Task: estimate the r2SCAN+rVV10 result for the removal of one surface atom as AuCl2(g) on bare Au(100) following chlorine adsorption, 11.9 × 10¹⁴ cm⁻² Cl added (simulation cell with a 1.34 nm² cross-section parallel to the surface) (remark: not checked against measurements; a rebuilt layer, which a real surface needn't reach; an upper bound).
Answer: minimum removal energy over the sites sampled, any ligands coming from the surface 2.56 eV

Q: What does r2SCAN-D4//ωB97X-D3(BJ) give for the gas-phase dissociative ionization e⁻ + BH(tBu)2 → B(tBu)2⁺ + H + 2 e⁻ (remark: not checked against measurements)?
A: The 0 K thermochemical threshold energy is 9.73 eV.

Q: What does r2SCAN+rVV10 give for a non-defective Si–O bond near the monoclinic HfO2(001)/amorphous SiO2 interface (0.6 Å into the amorphous SiO2 from interface 1, total charge 0, reaction: Si-O + a free H atom → Si• + H-O) (remark: one path at one site in one model; the bonds that change differ from those named; not checked against measurements)?
A: The EIS relative to neutral site + free H atom is -0.14 eV, the ETS vs. neutral site + free H atom is 0.33 eV and the final-state energy referenced to the neutral site and a free hydrogen atom is -0.11 eV.

Q: What does RPBE-D3//r2SCAN+rVV10 give for SiH3(NMe2) adsorbed on hydroxylated monoclinic ZrO2(001), with 7.5 bridging OH per nm² (coverage 0.93 per nm², reacted: SiC2H10N (with H from the surface, on O and Zr)) (remark: not checked against measurements; other products may be lower)?
A: The E_ads for reactive adsorption from the gas phase (negative if exothermic) is -1.06 eV.

Task: estimate the DFT (PBEsol) result for ZrO2 + 6.25 at.% Sr + 12.5 at.% Nb (cation basis), orthorhombic Pbca, antipolar (fully relaxed, single Zr26Nb4Sr2O64 SQS) (remark: not checked against measurements).
Answer: short lattice constant of the pseudocubic cell 5.034 angstrom, intermediate pseudocubic lattice parameter 5.088 angstrom and length of the longest pseudocubic cell edge 5.260 angstrom

Q: What does DFT (r2SCAN) give for an O atom (bonded to 1 In, 1 Ga and 1 Zn; to 1 In, 1 Ga and 2 Zn without the defect; 3.83 Å from the defect) at interstitial H (charge +1; as a hydroxyl; nearest metals Ga at 2.5 Å, Ga at 2.5 Å, In at 2.8 Å, In at 2.8 Å and Ga at 3.2 Å) in glassy InGaZnO4 (remark: not checked against measurements; a learned potential made the glass; includes a lasting rearrangement of the glass; without the cell's charged background, about 0.2 eV higher per unit of positive charge; with the core hole its sign may differ)?
A: The O 1s binding energy shift in the initial-state approximation, relative to the O mean in the pristine film is -0.36 eV and the initial-state ΔBE(O 1s) vs. the same atom without the defect is -0.18 eV.

Q: What does hybrid DFT (HSE06) give for dangling bond on a Ge atom bonded to three Ge, with added OH, near the interface of HfO2 on Ge(001) (interface 2 (lower Ge(001) face in contact with HfO2), 0.6 Å into the Ge) (remark: one site in one model; the site was built around H, so may be tight; a lower structure may be missing; the passivant also bonds to other atoms; a nearby site is lower; a lower state of another sort isn't counted; its depth differs with its charge; not checked against measurements)?
A: The passivation reaction energy (negative if exothermic) exchanging atoms with O2 molecules and H2 molecules at a Fermi level at mid-gap of Ge is -3.46 eV and the energy of passivation by H2O with elimination of 1/2 H2 (EF midway between the Ge VBM and CBM, negative if exothermic) is -0.85 eV.

Task: estimate the HSE06 on r2SCAN+rVV10 geometries result for polar Pca2₁ ZrO2 with cation-site fractions of 6.25% Ca and 12.5% Ta (zero stress, single Zr26Ta4Ca2O64 SQS, homogeneous polarization switching via the tetragonal phase) (remark: not checked against measurements).
Answer: energy barrier for polarization reversal 30.8 meV per formula unit